Computed values

crystal & symmetry & functional & result \\
\hline
Sb₁₄Te₁₃Se₈ & R3̄ & r2SCAN+rVV10 & atomic volume 31 Å³/atom \\
FeNi₂SbO₆ & R3 & r2SCAN & magnetic moment 0.0 Bohr magnetons per atom \\
Hf2Ge & I4/mcm & PBEsol & atomic volume 19 Å³/atom \\
Ni₃BaSi₂ (0 0 1) & C2/m & learned potential, on a structure that it relaxed and DFT didn't & E_ads of CO (MLIP energy and geometry, no DFT relaxation) -0.91 eV \\
ordered AgGa₀.₀₆₂₅Al₀.₉₃₇₅Te₀.₅Se₁.₅ & P1 & HSEsol & magnetic moment 0.0 Bohr magnetons per atom \\
Re₂CoBa₄O₁₂ & R3̄m & r2SCAN & atomic volume 14 Å³/atom \\
TiSc₄N₄ & R3̄m & r2SCAN & bulk modulus 162 GPa \\
Bi₂BaLi₂ & P4/nmm & r2SCAN+rVV10 & enthalpy of formation -0.8 eV atom⁻¹ \\
Sr16Co7MnTe8O48 & P-1 & r2SCAN+U & bulk modulus 138 GPa \\
Pd5Cu2Au5 & C2/m & r2SCAN & magnetic moment 0.0 Bohr magnetons per atom \\
MgBaO₂ & Cmcm & HSE06 & HSE06 minimum same-k energy spacing from the lowest conduction band to the next near the conduction band minimum (up to 5 eV) 1.37 eV \\
Cd2SnO4 & Pbam & DD-r2SCANH with spin-orbit coupling & calculated band gap Eg 2.9 eV \\
Ga₃Co₇ & C2/m & r2SCAN & magnetic moment 1.1 Bohr magnetons per atom \\
Nb2PtTe6 & P-31m & vdW-DF-cx & atomic volume 27 Å³/atom \\
CuSrP (101̄2) & P6₃/mmc & r2SCAN & surface energy per unit area 0.8 J/m^2 \\
thallium molybdate (Tl₂MoO₄) & C2 & HSE06 & calculated band gap Eg 4.1 eV \\
Hf24VGe15 & Imm2 & r2SCAN & calculated density 11.97 g cm⁻³; energy relative to competing phases 53 meV/atom; cohesive energy (E_coh) 6.08 eV atom⁻¹; DOS at the Fermi level 0.60 per eV per atom \\
YTlTe₂ & R3̄m & r2SCAN+rVV10 & enthalpy of formation -1.2 eV atom⁻¹ \\
lanthanum metaphosphate (LaP₃O₉) & C222₁ & HSE06 & magnetic moment 0.0 Bohr magnetons per atom \\
hafnium(IV) nitride (Hf₃N₄) & I4/mmm & r2SCAN & shear modulus G 154 GPa; E-modulus 381 GPa \\
Sn₃GeO₅ & P2₁ & HSE06 & calculated band gap Eg 2.3 eV \\
Zr₇PdGe₈O₃₂ & C2 & r2SCAN & magnetic moment 0.0 Bohr magnetons per atom \\
zirconium(IV) nitride (Zr₃N₄) & Pnma & r2SCANh & enthalpy of formation -1.8 eV atom⁻¹ \\
Rb2PtC2 & P-3m1 & HSE06 & calculated smallest direct gap 1.79 eV \\